SrAuBi (space group P63/mmc), +1% biaxial strain in the (10-10) plane, other dimensions held by GGA-PBE (remark: without LO-TO splitting) → maximum zone-center phonon frequency (no LO-TO splitting) 114 cm⁻¹
B3 AlP by GW (G₀W₀@PBE) → theoretical Eg 2.36 eV; vs expt.: band gap 2.45 eV (300 K, indirect)